DFT results

Crystal & Space group & System & Functional & Remark & Result \\
\hline
tetragonal MgO$_{8}$Zn$_{7}$ & I$\bar{4}$2m, No. 121 & N$_{\mathrm{O}}$ (next to 4 Zn), 1 of 16 replaced & hybrid DFT (HSE06) & doubtful & computed largest E$_{g}$ near the Fermi energy 1.471 eV; net spin magnetization integrated over the cell 1 μB; largest on-site spin moment 0.447 μB \\
manganese(II) nitride (Mn$_{3}$N$_{2}$) & - & slab model of the (101) surface, ≈11-Å-thick layer & HSE03 & not the ground state & net spin moment 1.9 μB per atom \\
tetragonal Ag$_{4}$Al(100) slab & I4/m, No. 87 & 9.5 Å thin film & DFT (LDA) & doubtful & average DOS within approximately ±0.2 eV of the Fermi level 0.313 states/eV per atom \\
monoclinic HfSb$_{2}$Ta & P2$_{1}$, No. 4 & - & PET-OMat-S (machine-learned potential) & - & S-wave velocity of the polycrystalline material 2.093 km s⁻¹; θ$_{D}$ from the mean sound velocity 251.9 K \\